Simulation summary

strontium iridium oxide SrIr₈O₂₀ in P4̄2₁m by r2SCAN → modulus of rigidity 56 GPa, modulus of elasticity in tension 149 GPa
Li4GaAl3O8 in R-3m by r2SCAN → modulus of rigidity 121 GPa, modulus of elasticity in tension 291 GPa
CuTcO4 in P-1 by r2SCAN → modulus of rigidity 41 GPa, modulus of elasticity in tension 111 GPa
actinium scandium indium fluoride AcSc₇In₈F₄₈ in R3̄ by PBEsol → modulus of rigidity 22 GPa, modulus of elasticity in tension 45 GPa
palladium platinum arsenide Pd₂PtAs₆ in P2₁/c by r2SCAN+rVV10 → modulus of rigidity 80 GPa, modulus of elasticity in tension 201 GPa
Ni3GaTe2 in P63/mmc by r2SCAN → modulus of rigidity 22 GPa, modulus of elasticity in tension 58 GPa
Ti₂CO in R3̄m by r2SCAN → modulus of rigidity 147 GPa, modulus of elasticity in tension 366 GPa
lithium barium bismuth selenide LiBa₂BiSe in P6₃/mmc by r2SCAN → modulus of rigidity 23 GPa, modulus of elasticity in tension 56 GPa